Sb2Ga2SSe5 (Cm)
functional: r2SCAN+D3(BJ)
mean separation ⟨d⟩ between selenium and its 2 closest neighbors: 2.609 Å

Al2In2CaSrTeSe7 (P1)
functional: HSE06 hybrid DFT
mean separation ⟨d⟩ between selenium and its 2 closest neighbors: 2.507 Å

Ge3Se5O (P1)
functional: HSE06 hybrid DFT
mean separation ⟨d⟩ between selenium and its 2 closest neighbors: 2.378 Å

K2CdGeSe3S (Cm)
functional: HSE06 hybrid DFT
mean separation ⟨d⟩ between selenium and its 2 closest neighbors: 2.539 Å
mean separation ⟨d⟩ between sulfur and its 2 closest neighbors: 2.411 Å

V2SeS3N6Cl4 (P1)
functional: r2SCAN+D3(BJ)
mean separation ⟨d⟩ between selenium and its 2 closest neighbors: 1.769 Å